{"compound": "Ca4TlSn3", "space_group": "#123", "method": "r2SCAN, for the best-conducting or the mean polarisation", "remark": "above a zero of ε1 at 2.92 eV that is too damped to count", "lowest plasmon energy (best-conducting or mean polarization) [eV]": 11.48}
{"compound": "Na2PtAl3O6", "space_group": "#166", "method": "r2SCAN, for the best-conducting or the mean polarisation", "remark": "above a zero of ε1 at 1.80 eV that is too damped to count", "lowest plasmon energy (best-conducting or mean polarization) [eV]": 3.99}
{"compound": "La2Nd2O5", "space_group": "C2/m", "method": "r2SCAN, for the best-conducting or the mean polarisation", "remark": "above a zero of ε1 at 0.25 eV that is too damped to count", "lowest plasmon energy (best-conducting or mean polarization) [eV]": 2.06}
{"compound": "MnPtAl", "space_group": "P63/mmc", "method": "r2SCAN, for the best-conducting or the mean polarisation", "remark": "above a zero of ε1 at 3.80 eV that is too damped to count", "lowest plasmon energy (best-conducting or mean polarization) [eV]": 17.78}